{"formula": "Al2Ag2La", "sg": "I4/mmm, no. 139", "case": "same cell size and shape as LaAg2Sn2", "xc": "HSE", "calculated bandgap energy [eV]": 0.00}
{"formula": "Sn2MgS2Se", "sg": "Immm, no. 71", "case": "same cell size and shape as MgPb2S2Se", "xc": "HSE", "calculated bandgap energy [eV]": 0.58}
{"formula": "ordered Mg0.5Cd0.5O", "sg": "R3m, no. 160", "xc": "B3LYP", "calculated bandgap energy [eV]": 2.56}
{"formula": "RuPb2", "sg": "I4/mcm", "case": "on the lattice of RuSn2", "xc": "r2SCAN-L", "calculated bandgap energy [eV]": 0.00}
{"formula": "CaP", "sg": "P-62m, no. 189", "xc": "HSE", "calculated bandgap energy [eV]": 1.02}
{"formula": "Pb2SnS3", "sg": "Immm", "xc": "MN15", "calculated bandgap energy [eV]": 1.58}
{"formula": "Hf3BN2", "sg": "Immm, no. 71", "xc": "vdW-DF3-opt2", "calculated bandgap energy [eV]": 0.00}
{"formula": "Rb2Ag2HfS4", "sg": "C222", "xc": "GGA-PBEsol", "calculated bandgap energy [eV]": 1.87}
{"formula": "InScY2O", "sg": "P4/mmm, no. 123", "xc": "HSE", "calculated bandgap energy [eV]": 0.00}
{"formula": "PbLi2S3", "sg": "Imm2, no. 44", "case": "same cell size and shape as Li2SnS3", "xc": "GGA-PBEsol", "calculated bandgap energy [eV]": 0.98}
{"formula": "SnTi2", "sg": "I4/mmm, no. 139", "xc": "r²SCAN", "calculated bandgap energy [eV]": 0.00}
{"formula": "PbGeSi6", "sg": "Cm, no. 8", "xc": "HSE", "calculated bandgap energy [eV]": 0.48}